{"compound": "8H-carborundum", "space_group": "P63mc, No. 186", "system": "manganese dopant on a silicon site (MnSi) (site 2 of 4), 12.5% Mn substitution", "method": "MN15-L", "M_tot per cell [μB]": 3, "largest on-site spin moment [μB]": 3.551}
{"compound": "Ag3TiF7", "space_group": "R3m", "system": "V substituting for Ti, 1 in 4", "method": "optB88-vdW", "M_tot per cell [μB]": 1, "largest on-site spin moment [μB]": 0.979}
{"compound": "K2TeBr4I2", "space_group": "I4/m, No. 87", "system": "neutral iodine-on-tellurium antisite (ITe), supercell size: 36 atoms", "method": "LDA", "M_tot per cell [μB]": 0.994, "largest on-site spin moment [μB]": 0.321}
{"compound": "LuCuO3", "space_group": "Pnma, No. 62", "system": "fluorine dopant on an oxygen site (FO) (next to 2 Cu), 1 out of 24", "method": "r2SCAN", "M_tot per cell [μB]": 1, "largest on-site spin moment [μB]": 0.259}
{"compound": "Cs2TeO2F4", "space_group": "C2/m, No. 12", "system": "neutral missing cesium atom (VCs), supercell size: 36 atoms", "method": "r2SCAN", "M_tot per cell [μB]": 1, "largest on-site spin moment [μB]": 0.207}
{"compound": "CuAsO4", "space_group": "C2/c, No. 15", "system": "neutral missing copper atom (VCu), supercell size: 36 atoms", "method": "vdW-DF-cx", "M_tot per cell [μB]": 3, "largest on-site spin moment [μB]": 0.638}
{"compound": "dolerophanite (Cu2SO5)", "system": "fluorine dopant on an oxygen site (FO) (site 3 of 4), 1 out of 20", "method": "r2SCAN", "M_tot per cell [μB]": 7, "largest on-site spin moment [μB]": 0.650}
{"compound": "wolframite-type MgWO4", "space_group": "P2/c", "system": "Y substituting for Mg, 1 in 4", "method": "mBJ", "M_tot per cell [μB]": 1, "largest on-site spin moment [μB]": 0.722}
{"compound": "NbCo2", "space_group": "Fd-3m", "system": "Au substituting for Nb, 1 in 8", "method": "PBEsol", "remark": "doubtful", "M_tot per cell [μB]": 4.861}
{"compound": "wolframite indium orthotantalate", "system": "molybdenum dopant on a tantalum site (MoTa), 1 out of 4", "method": "r2SCAN", "M_tot per cell [μB]": 1, "largest on-site spin moment [μB]": 0.568}
{"compound": "hexagonal dilithium peroxide", "system": "chromium dopant on a lithium site (CrLi) (site 1 of 2), 1 out of 36", "method": "r2SCAN", "remark": "doubtful", "M_tot per cell [μB]": 1}
{"compound": "CdGa4O7", "space_group": "C2/c, No. 15", "system": "neutral missing gallium atom (VGa) (site 2 of 2), supercell size: 24 atoms", "method": "PBEsol", "M_tot per cell [μB]": 3, "largest on-site spin moment [μB]": 0.676}
{"compound": "dilithium oxide", "space_group": "Pnma, No. 62", "system": "rhenium dopant on a lithium site (ReLi) (3-fold site), 12.5% Re substitution", "method": "mTASK", "remark": "doubtful: the moment doesn't fit the electron count, so bands are partly filled on this k-mesh", "M_tot per cell [μB]": 1, "largest on-site spin moment [μB]": 1.040}
{"compound": "beta-trigermanium tetranitride", "system": "zinc dopant on a germanium site (ZnGe), 1 out of 18", "method": "vdW-DF-cx", "remark": "doubtful: the moment doesn't fit the electron count, so bands are partly filled on this k-mesh", "M_tot per cell [μB]": 1.654, "largest on-site spin moment [μB]": 0.526}
{"compound": "D019 WCo3", "space_group": "P63/mmc, No. 194", "system": "germanium dopant on a tungsten site (GeW), 1 out of 6", "method": "BEEF-vdW", "remark": "doubtful", "M_tot per cell [μB]": 6.133}
{"compound": "HgZn7S4Te4", "space_group": "P3m1", "system": "neutral Zn vacancy (site 4 of 7), 48-atom cell", "method": "HSE03", "remark": "doubtful: the run may have ended in a false, metastable or unconverged electronic or spin state", "M_tot per cell [μB]": 0.000, "largest on-site spin moment [μB]": 0.000}